compound & space group & system & functional & remark & result \\
\hline
gas-phase conversion of Ta(CH3)3ClF to Ta(CH3)3F2 via protonolysis by HF with release of HCl & - & - & transition-state theory with Eckart tunneling on r2SCAN-D4//ωB97X-D3(BJ) & the same calculation in ωB97M-V missed its lab check on rates & log10 k_HPL at 100 °C (k in cm³/molecule/s) -15.0; log10 k_HPL at 200 °C (k in cm³/molecule/s) -14.7; log10 k_HPL at 300 °C (k in cm³/molecule/s) -14.4; log10 k_HPL at 400 °C (k in cm³/molecule/s) -14.2 \\
H-covered AlN(0001)-2×2 with N adatoms & - & reaction GeH4(g) + H* → GeH3* + H2(g) (exchange with a surface group; the molecule's H atom bonds to the surface group's H atom, and the rest of the molecule stays on the surface) at a surface N adatom, 1.00 nm² cell & rev-vdW-DF2//r2SCAN+rVV10 & not checked against measurements; other bonds change too; the product isn't quite the equation's & reaction energy from separated reactants to separated products 2.22 eV; energy needed to release the adsorbed product into the gas phase 0.09 eV \\
alpha-Al2O3 & - & Ta interstitial (Ta_i), net spin 1 μB at charge +4 and 0 μB at charge +3 & HISS & the same atoms are lower as another defect; a lower electronic state was found; an unsure charge correction; such values missed their lab check & E(q = +4, R_eq of q = +3) − E(q = +4, R_eq of q = +4) 1.54 eV; E(q = +3, R_eq of q = +4) − E(q = +3, R_eq of q = +3) 2.61 eV \\
rutile SnO2 & P42/mnm & N on O's site next to N on O's site, charge +1, spin 1/2, about C1 symmetry, nucleus: N with 1 N at 1.42 Å and 2 Sn at 2.09 to 2.13 Å, part of the defect and with the most spin & DD-PBE0 on HSE06 geometries & this charge is never the stable one & ¹⁴N Fermi contact hyperfine constant 33.5 MHz; axial part b of the ¹⁴N hyperfine interaction (A∥ = a_iso + 2b) 34.1 MHz; ¹⁴N nuclear quadrupole coupling constant -4.32 MHz; spin density integrated over the atom's Voronoi cell 0.670 electrons \\
the gas-phase insertion Ta(CH3)3Cl2 + GeH2 → Ta(GeH2CH3)(CH3)2Cl2 & - & - & ωB97X-D3(BJ) & - & first reactant's reacting Ta–C bond length 2.14 Å; BO_Mayer(Ta–C) of the reacting bond in reactant 1 1.10; Hirshfeld partial charge on the Ta atom of the first reactant 0.68 e \\
GaN(0001), with OH on three in four of the top Ga atoms and H2O on the rest & - & reaction O-H* + Si2Cl6 → O-Si(SiCl3)Cl2* + HCl (first ligand exchange; SiCl3 = trichlorosilyl), 1.05 nm² cell & HSE06-D3(BJ)//r2SCAN+rVV10 & r2SCAN+rVV10 missed its lab check on barriers; a more strongly bound state lies off this path; other bonds change too; the polar slab has an unscreened field & surface reaction barrier from the adsorbed reactant, E_act 0.75 eV \\
gallium zinc oxide (amorphous, 5 Ga per 1 Zn) & - & Ga atom (bonded to 4 O at 1.80 to 1.89 Å) (the lower in coupling of 2 such), defect-free, quenched sample 4 & r2SCAN meta-GGA & such values missed their lab check; a learned potential made the glass & nuclear quadrupole coupling constant C_Q of ⁷¹Ga 13.3 MHz; asymmetry η_Q of the quadrupole coupling tensor 0.83 \\
Al2SbAs & P-4m2 & Pd interstitial (Pd_i), an ordered alloy & DD-RSH-CAM & a lower state may be missing; this method missed its lab check on levels & zero-phonon energy for electron capture at a centre of charge +1 1.12 eV \\
amorphous 1:4:1 indium-gallium-zinc oxide & - & O atom (bonded to 2 Ga and 1 Zn; 2.88 Å from the defect) at an O vacancy with one H 2.5 Å away (charge +1; as H on metal; the missing O was bonded to 3 Ga; the metals nearest to the vacant site are Ga at 1.8 Å, Ga at 2.2 Å, Ga at 2.3 Å, Zn at 2.8 Å and Ga at 3.1 Å) & HSE06 on r2SCAN geometries & such values missed their lab check; a learned potential made the glass & C_Q (e²qQ/h) of ¹⁷O 5.73 MHz \\
the reaction RhCp(CO)2* + O* → Rh(CO)2* + cyclo[CH(O)CHCHCHCH]* on Rh(211) precovered with 7.9 O per nm² & - & 1.78 nm² cell & RPBE//rev-vdW-DF2 & the layer rearranges into a higher form than its reference, and a lower one may exist; the clean surface's cell may differ in width & TS energy shift, covered minus clean surface, gas-referenced 3.79 eV \\
amorphous 3:2:1 indium-gallium-zinc oxide & - & O atom (of a hydroxyl; neighbours Ga at 1.93 Å (which has 4 O), In at 2.33 Å (6 O), In at 2.60 Å (6 O); H at 0.973 Å; 0.97 Å from the defect) at interstitial H (charge +1; as a hydroxyl; nearest metals Ga at 2.4 Å, Zn at 2.7 Å, In at 2.7 Å, Ga at 2.8 Å and In at 3.2 Å), 1 eV broadening, energy scale calibrated to ZnO's measured peak & r2SCAN with half a core hole & such values missed their lab check; a learned potential made the glass & oxygen K-edge XAS onset (0.25 Mb cross-section threshold) 533.98 eV; center of mass of the O K-edge XAS spectrum between 528 and 548 eV 539.67 eV; energy position of peak 1 of 2 in the O K-edge X-ray absorption near-edge structure 538.8 eV; O K-edge XAS peak position (peak 2 of 2) 546.3 eV \\
interstitial fluorine beneath the stepped Ir(211) surface & - & the most weakly bound atom of an adsorbed layer of 9.6 F atoms/nm² (7 per cell), with the others left on the surface, most stable site 2.15 to 4.3 Å deep & rev-vdW-DF2 & - & largest atomic displacement in the host lattice caused by all the cell's fluorine atoms together 0.67 Å; host-lattice strain energy per cell due to all F atoms 4.10 eV \\
SiO2 film on the Si(001) substrate & - & Si atom (bonded to 3 O at 1.63 to 1.65 Å and 1 B at 2.02 Å; bonded to the added B; 0.3 Å into the Si from the interface) at a Si dangling bond (backed by three Si, a model of the Pb1 centre) with B in place of the Si (charge -1; spin moment 1 μB; 1.0 Å into the Si from the interface) in a stack & r2SCAN ΔSCF on HSE06 geometries & atoms' shifts narrowly missed their lab check; one small model of the interface; the mean of any spin-split line; the frozen core made Si's shifts 12% too large in test molecules & Si 2p core-level shift relative to the same atom in the defect-free structure -0.91 eV \\
anatase-type TiO2 containing 1 interstitial Li and 1 Ti-site Y for every 16 formula units & - & lowest arrangement found, stress-free, space group P1, the ideal anatase cell's axes a ≤ b, single domain at 0 K and fixed strain & DFT (PBEsol) & the same calculation in r2SCAN+rVV10 missed its lab check; seems to include a switch that may be irreversible; the cell is polar, so this may be a frozen ferroelectric's response & effective dielectric constant along the b axis over a ±1 MV/cm field range 102; P_ind along b (E = 1 MV/cm, stiffer sense) 5.71 μC/cm²; dielectric energy density at 1 MV/cm applied in the less easily polarised sense of the b axis 2.80 J/cm³; induced polarisation along the b axis at 1 MV/cm (softer polarity) 12.10 μC/cm²; charged energy density for a b-axis field of 1 MV/cm with the dielectrically softer polarity 2.92 J/cm³ \\
the reaction Ni(CH2CHCH2)2* → Ni(CH2CHCH2)(CH2CCH2)* + H* on Si-terminated NiSi2(111) precovered with 7.8 Cl per nm² & - & 1.15 nm² cell & r2SCAN+rVV10//rev-vdW-DF2 & the same calculation in rev-vdW-DF2 missed its lab check on clean surfaces' barriers; it may split as it lands; the surface itself rearranges; the layer rearranges into a higher form than its reference, and a lower one may exist & energy barrier for the surface reaction from the adsorbed initial state 2.54 eV \\
C2(ads) → 2 C(ads) on CoAl(110) (Al/Co termination) & - & - & r2SCAN+rVV10//rev-vdW-DF2 & not checked against measurements; the program warned about an electronic state; the slab's lower magnetic state isn't used & reaction energy for separately adsorbed reactants and products -0.77 eV \\
diamond-cubic Ge & - & Cr interstitial (Cr_i), at the measured lattice, charge +1, spin 5/2, about Td symmetry, nucleus: Ge with 4 Ge at 2.43 to 2.44 Å, 5.01 Å from the atom with the most spin, mean of 4 alike & PBEsol on HSE06 geometries & the isotropic part lacks core polarization & ⁷³Ge isotropic HF parameter a -2.60 MHz; anisotropic ⁷³Ge hyperfine coupling constant b (A∥ = a + 2b) -0.07 MHz \\
a shorted capacitor of wurtzite Al0.67Sc0.33N (0001) between Ti-ended TiN(111) electrodes & - & 8 cation planes thick, ordered alloy with zigzag chains of the rarer cation, rock-salt TiN strained to fit the film, abrupt single-domain model, polarized from bottom to top, with one added H atom in the layer of cation plane 4 from the bottom, one per 55 Å², neutral cell, planes counted from the interface that the polarization points away from & r2SCAN+rVV10 & not checked against measurements; the electrode is strained by up to 5.6% & change in band position relative to the Fermi level in cation plane 1 on introducing the defect -0.11 eV; change in band position relative to the Fermi level in cation plane 2 on introducing the defect -0.36 eV; change in band position relative to the Fermi level in cation plane 3 on introducing the defect -0.56 eV; change in band position relative to the Fermi level in cation plane 4 on introducing the defect -0.90 eV; change in band position relative to the Fermi level in cation plane 5 on introducing the defect -0.64 eV; change in band position relative to the Fermi level in cation plane 6 on introducing the defect -0.47 eV \\
pyridine adsorbed on α-cristobalite SiO2(101) with 4.9 OCH3 per nm² & - & coverage 0.61 per nm², intact & r2SCAN+rVV10 & distant slab atoms move, so it may depend on the cell's size & closest nonbonded contact between adsorbate H and surface O 2.46 Å \\
substitutional Al on the Si site near the interface of SiO2 on the polar faces of Al0.25Ga0.75N & - & 5.7 Å into the amorphous SiO2 from interface 2, the N face, (000-1), of Al0.25Ga0.75N against SiO2, at a site bonded to 4 O & HSE06 hybrid DFT & one site in one model; includes a wider rearrangement of the stack; involves a charge at which the stack's own anions bond to each other; not converged with the cell's size; this method missed its lab check & effective correlation energy U for defect charge q = +1 -0.29 eV \\
indium zinc oxide (amorphous, 1 In per 2 Zn) & - & Zn atom (bonded to 4 O; 3.90 Å from the defect) at an O vacancy with two H 4.1 and 4.2 Å away (charge 0; as two H on metals; the missing O was bonded to 4 In; the metals nearest to the vacant site are In at 2.3 Å, In at 2.6 Å, In at 2.6 Å, In at 2.8 Å and Zn at 3.0 Å) & LAK on r2SCAN geometries & such values missed their lab check; a learned potential made the glass & C_Q(⁶⁷Zn) 14.7 MHz \\
h-BN & P63/mmc & Al–Al defect pair (Al_B–Al_B), at the measured lattice, charge +1, spin 1/2, about C2 symmetry, nucleus: Al with 4 N at 1.75 to 2.02 Å, part of the defect, 1.8 Å from the atom with the most spin, mean of 2 alike & HSE06 hybrid DFT & the isotropic part lacks core polarization & isotropic hyperfine parameter a for ²⁷Al -36.4 MHz; ²⁷Al dipolar hyperfine coupling b (A_∥ = a_iso + 2b) 2.98 MHz \\
indium zinc oxide (amorphous, 1 In per 1 Zn) & - & O atom (of a hydroxyl; neighbours In at 2.08 Å (which has 5 O), In at 2.29 Å (6 O), In at 2.44 Å (6 O); H at 0.971 Å; 0.97 Å from the defect) at interstitial H (charge -1; as a hydroxyl; nearest metals In at 2.6 Å, In at 2.7 Å, In at 3.2 Å, In at 3.2 Å and In at 3.4 Å) & r2SCAN ΔSCF & a learned potential made the glass; it may ionize in a larger cell; metals trap two of the electrons, and in HSE06 such forms are almost never as stable as charge +1; without the cell's charged background, about 0.2 eV higher per unit of positive charge & O 1s chemical shift in binding energy, referenced to the average of all O sites in the defect-free film 1.56 eV \\
IrAl(110)/wz-AlN(0001)/IrAl(110) stack in short circuit & - & 8 cation planes thick, CsCl-type IrAl strained to fit the film, abrupt single-domain model, polarized from bottom to top, with one N vacancy in the outermost layer at the top interface, one per 83 Å², neutral cell, planes counted from the interface that the polarization points away from & r2SCAN+rVV10 & not checked against measurements; the electrode is strained by up to 5.8% & layer-resolved density of states at E_F for cation layer 7 0.0026 per eV per cation; layer-resolved density of states at E_F for cation layer 8 0.010 per eV per cation \\